Calculated properties

Ir4MnTi5 (P4/mmm) was studied in r2SCAN, where its ⟨q_Bader⟩(Ti) equals 1.47 e, its ⟨q_Bader⟩(Mn) equals -1.09 e and its ⟨q_Bader⟩(Ir) equals -1.57 e.

Within r2SCAN+rVV10, C14H14B2N2NiO8S4 (P-1) is found to have a ⟨q_Bader⟩(S) of -0.14 e.

Within r2SCAN+U, Cr2NiPbO8 (P-3m1) is found to have a ⟨q_Bader⟩(Pb) of 1.60 e, a ⟨q_Bader⟩(Ni) of 1.49 e, a ⟨q_Bader⟩(Cr) of 2.21 e and a ⟨q_Bader⟩(O) of -0.94 e.

Within r2SCAN, SrCa2Cu (Cmcm) is found to have a ⟨q_Bader⟩(Sr) of 1.03 e, a ⟨q_Bader⟩(Ca) of 0.75 e and a ⟨q_Bader⟩(Cu) of -2.53 e.